PbO (P4/nmm): theory against experiment

Formation energy
- calculated, r²SCAN+D3: -1.26 eV/atom
- calculated, r2SCAN: -1.248 eV/atom
- calculated, HSE06: -1.051 eV/atom
- calculated, r²SCAN0: -1.195 eV/atom
- calculated, PBE0: -1.08 eV/atom
- calculated, rVV10: -1.239 eV/atom
- calculated, rev-vdW-DF2: -1.185 eV/atom
- calculated, r²SCAN+U: -1.322 eV/atom
- calculated, LDA: -1.289 eV/atom
- calculated, revPBE+D3: -1.051 eV/atom
- calculated, PBE: -1.095 eV/atom
- calculated, PBEsol: -1.113 eV/atom
- calculated, r²SCAN+rVV10: -1.272 eV/atom
- calculated, r²SCAN+D4: -1.272 eV/atom
- lab: -219.1 kJ/mol, or -1.135 eV/atom (formation enthalpy, red tetragonal)